{"formula": "ordered K₀.₅Rb₀.₅Au", "sg": "No. 225", "xc": "PET-MAD-S 1.6 (machine-learned potential)", "formation enthalpy [eV/atom]": -0.29}
{"formula": "Pd2GeSi", "sg": "Pmn21", "xc": "DFT-r2SCAN", "remark": "doubtful: it includes the strain energy of another functional's geometry", "formation enthalpy [eV/atom]": -0.46}
{"formula": "Zn3PbSn2As5P", "sg": "I212121", "xc": "DFT-PBE", "formation enthalpy [eV/atom]": -0.13}
{"formula": "luzonite-type In₀.₇₅Ga₀.₂₅As", "sg": "No. 215", "xc": "PET-OMAD-S+D3(BJ) (machine-learned potential)", "formation enthalpy [eV/atom]": -0.15}
{"formula": "IrPt2NiAl4", "sg": "Pmm2", "xc": "DFT-PBE", "remark": "doubtful: it includes the strain energy of another functional's geometry", "formation enthalpy [eV/atom]": -0.83}
{"formula": "Sn4S3Se5", "sg": "Pm", "xc": "PET-OMAD-S+D3(BJ) (machine-learned potential)", "formation enthalpy [eV/atom]": -0.45}
{"formula": "Ba₃Al₃SiGe₂", "sg": "No. 155", "xc": "optB88-vdW", "remark": "doubtful: it includes the strain energy of another functional's geometry", "formation enthalpy [eV/atom]": -0.55}
{"formula": "Sn₇PbS₂Se₂Te₄", "sg": "No. 1", "xc": "DFT-PBEsol", "formation enthalpy [eV/atom]": -0.37}